In5PAs4 (space group Imm2), +0.75% biaxial strain in the (100) plane by DFT (r2SCAN) -> strain energy 1.126 meV per atom, average in-plane stress (tensile positive) 0.880 GPa
tetragonal Ta4FeP (space group P4/mcc, tetragonal), -1.2% biaxial strain in the (001) plane by SevenNet-l3i5 (machine-learned potential) -> strain energy 1.944 meV per atom, average in-plane stress (tensile positive) -1.623 GPa
orthorhombic Ca3Mg (space group Cmcm, orthorhombic), +1.5% uniaxial strain along [001], other dimensions held by DFT (r2SCAN) (remark: doubtful) -> strain energy 0.873 meV per atom
trigonal CV2 (space group P-3m1, trigonal), -2% biaxial strain in the (11-20) plane by PET-OMAD-S (machine-learned potential) -> strain energy 12.93 meV per atom, average in-plane stress (tensile positive) -10.12 GPa